Simulation summary

1. C18H20Ag2N4O6S2 [P-1]: r²SCAN+rVV10 elastic constant (C11) 42.5 GPa, elastic constant (C12) 13.7 GPa, elastic constant (C13) 10.0 GPa, elastic constant (C22) 18.1 GPa, elastic constant (C23) 9.8 GPa, elastic constant (C33) 32.8 GPa
2. KPN2 [I-42d]: r²SCAN shifted to the HSE06 gap onset of direct absorption at 1 per μm 5.28 eV, calculated onset above band gap 0.01 eV, onset of direct absorption at 10 per μm 5.90 eV, direct absorption at 589 nm 0.00 per μm, efficiency of an ideal solar cell 0.5 μm thick by direct absorption 0.0 %
3. CrPtSbO6 [P42nm]: r²SCAN+U electron mass (in the ab plane) 0.83 m_e, electron mass (along c) 9.1 m_e
4. GaIn2BiS6 [P21/m]: r²SCAN shifted to the HSE06 gap with spin–orbit coupling calculated onset above band gap 0.09 eV, onset of direct absorption at 10 per μm 2.79 eV, direct absorption at 589 nm 0.00 per μm, efficiency of an ideal solar cell 0.5 μm thick by direct absorption 11.9 %
5. Ca3GeCl8 [R-3m]: r²SCAN+rVV10 formation energy -2.30 eV/atom
6. Ru2LaP2 [I4/mmm]: r2SCAN meta-GGA reflectance (450 nm) 47 %, reflectance (550 nm) 43 %, reflectance (633 nm) 43 %, reflectance (650 nm) 43 %
7. CrBiCaO5 [P21/c]: r²SCAN+U hole mass (along c) 6.5 m_e, hole mass (along b) 8.4 m_e, hole mass (normal to the bc plane) 37 m_e
8. La4SiSb2 [I-42d]: r²SCAN+rVV10 resistivity times mean free path along worst axis 53.8 ×10⁻¹⁶ Ω m², spin polarisation of current 7 %